Compound	Symmetry	Theory	Film extinction coefficient at 365 nm	Film refractive index at 365 nm
MgZr2	R-3m	r2SCAN, with independent particles	3.26	1.89
Nd4HgS2	R-3m	r2SCAN, with independent particles	1.52	1.81
Hf4BN3	Pm-3m, #221	r2SCAN, with independent particles	1.41	2.06
Pd4Ge	P-421c, #114	r2SCAN, with independent particles	2.43	1.67
Sc3NaSe4	R-3m, #166	r2SCAN, with independent particles	0.96	2.69
Ba4LaO5	I4	r2SCAN, with independent particles	0.04	1.97
Y8C3N	R-3m, #166	r2SCAN+rVV10, with independent particles	1.44	2.26
SnInPd3	Cmcm, #63	r2SCAN, with independent particles	1.84	1.97